We ran r2SCAN+SOC on the (11-20) surface of Mo4GaGeC2 (P-6m2) (4.6 Å film) (remark: doubtful: it includes the strain energy of another functional's geometry) and found that its surface energy is 2.15 J m-2. When the (110) facet of intermetallic W2MoCo3 (Pmm2, #25) (film thickness 4.3 Å) is calculated with AM05 (remark: doubtful: it includes the strain energy of another functional's geometry), the surface energy is 2.93 J m-2. We ran PET-OMat-S (machine-learned potential) on the (100) facet of hafnium palladium silicide (Hf2PdSi2) (C2/m, #12) (film thickness 4.5 Å) and found that its surface energy is 1.91 J m-2. When the (100) surface of Hf2MoZn2 (Cmmm) (5.4 Å film) is calculated with HSE06 (remark: doubtful: it includes the strain energy of another functional's geometry), the surface energy is 1.78 J m-2. When the (11-20) facet of vanadium indium aluminum carbide (V4InAlC2) (P-6m2, #187) (film thickness 7.3 Å) is calculated with r2SCAN, the surface energy is 2.61 J m-2. We ran r2SCAN on the (11-20) surface of NaIBr2 (P63/mmc) (9.2 Å film) and found that its surface energy is 0.11 J m-2. We ran HSE06 on the (110) facet of intermetallic MnCoPtGa (F-43m, #216) (film thickness 6.3 Å) (remark: doubtful: it includes the strain energy of another functional's geometry) and found that its surface energy is 1.68 J m-2. When the (010) surface of MnFe2Co8Ni (Cmm2) (10.5 Å film) is calculated with HSE06 (remark: doubtful: it includes the strain energy of another functional's geometry), the surface energy is 1.45 J m-2. We ran EAM (force field) on the (100) surface of Fe2PdNi2 (P4/mbm) (13.5 Å film) and found that its surface energy is 1.44 J m-2. We ran WC on the (11-20) facet of intermetallic Ag2AuIn (P3m1, #156) (film thickness 9.0 Å) (remark: doubtful: it includes the strain energy of another functional's geometry) and found that its surface energy is 0.92 J m-2. We ran PBEsol on the (10-10) facet of intermetallic Zr2Ni4InGa (P-3m1, #164) (film thickness 10.8 Å) and found that its surface energy is 2.33 J m-2. We ran optPBE-vdW on the (001) facet of zirconium aluminum oxide (Zr3Al2O) (P4132, #213) (film thickness 7.3 Å) (remark: doubtful: it includes the strain energy of another functional's geometry) and found that its surface energy is 1.89 J m-2. When Fe2O3 (R-3c) is measured, the mean surface energy is 1.35 J/m² (300 K). When the (100) surface of Rh2O3(II)-type Fe2O3 (Pbcn) (6.9 Å film) is calculated with PBEsol (remark: doubtful), the surface energy is 0.94 J m-2. We ran rev-vdW-DF2 on the (11-20) facet of intermetallic Mg6Pd2Zn (P-3m1, #164) (film thickness 4.6 Å) (remark: doubtful: it includes the strain energy of another functional's geometry) and found that its surface energy is 0.79 J m-2. We ran PBEsol on the (110) surface of RuPtZnAl (F-43m) (12.7 Å film) and found that its surface energy is 2.17 J m-2. When the (110) facet of intermetallic LaScPd2 (P4/mmm, #123) (film thickness 9.5 Å) is calculated with HSE06 (remark: doubtful: it includes the strain energy of another functional's geometry), the surface energy is 0.84 J m-2. We ran HSE12 on the (001) facet of tetragonal YNbO4 (film thickness 8.2 Å) (remark: doubtful: it includes the strain energy of another functional's geometry) and found that its surface energy is 0.88 J m-2. We ran GAM on the (010) facet of calcium magnesium fluoride (CaMgF4) (C2/c, #15) (film thickness 10.8 Å) (remark: doubtful: it includes the strain energy of another functional's geometry) and found that its surface energy is 0.47 J m-2. When the (10-10) facet of NaAcPo2 (R-3m, #166) (film thickness 8.3 Å) is calculated with optPBE-vdW (remark: doubtful: it includes the strain energy of another functional's geometry), the surface energy is 0.67 J m-2. When the (11-20) surface of Y3AuZn2 (P-3m1) (10.0 Å film) is calculated with r2SCAN+SOC (remark: doubtful: it includes the strain energy of another functional's geometry), the surface energy is 1.11 J m-2. When the (001) surface of SrPo (Fm-3m) (10.1 Å film) is calculated with HISS+SOC (remark: doubtful: it includes the strain energy of another functional's geometry), the surface energy is 0.28 J m-2. We ran r2SCAN on the (110) facet of intermetallic Ir4CuAl5 (P4/mmm, #123) (film thickness 6.3 Å) and found that its surface energy is 1.99 J m-2. We ran PET-OMat-S (machine-learned potential) on the (11-20) facet of intermetallic PtNiAgAl3 (P3m1, #156) (film thickness 4.3 Å) and found that its surface energy is 1.32 J m-2. When the (110) facet of intermetallic ZrRuCoGa (F-43m, #216) (film thickness 10.8 Å) is calculated with PBEsol, the surface energy is 2.20 J m-2. We ran PET-OMAD-S (machine-learned potential) on the (001) facet of intermetallic RhPt8Pd2 (C2/m, #12) (film thickness 17.8 Å) and found that its surface energy is 2.02 J m-2. When the (001) facet of vanadium phosphide (VP4) (C2/c, #15) (film thickness 8.1 Å) is calculated with PET-MAD-S 1.6 (machine-learned potential), the surface energy is 0.96 J m-2. When the (010) surface of Sr2Ir2Si (C2/c) (9.2 Å film) is calculated with r2SCAN, the surface energy is 1.17 J m-2. When the (010) facet of strontium magnesium zinc fluoride (SrMgZn2F8) (Cmmm, #65) (film thickness 3.5 Å) is calculated with PBEsol, the surface energy is 0.61 J m-2. When the (010) facet of CsTlTeSe2 (C2/m, #12) (film thickness 5.4 Å) is calculated with MACE-MPA-0+D3(BJ) (machine-learned potential), the surface energy is 0.24 J m-2. We ran PET-MAD-S 1.6 (machine-learned potential) on the (10-10) facet of intermetallic Hf3PtCu2Zn3 (P-62m, #189) (film thickness 11.8 Å) and found that its surface energy is 2.26 J m-2. When the (010) facet of strontium tin telluride (SrSn2Te3) (C2/m, #12) (film thickness 13.7 Å) is calculated with r2SCAN+SOC, the surface energy is 0.41 J m-2. We ran PBEsol on the (10-10) facet of magnesium lead selenide (MgPb2Se3) (P-3m1, #164) (film thickness 7.2 Å) and found that its surface energy is 0.50 J m-2.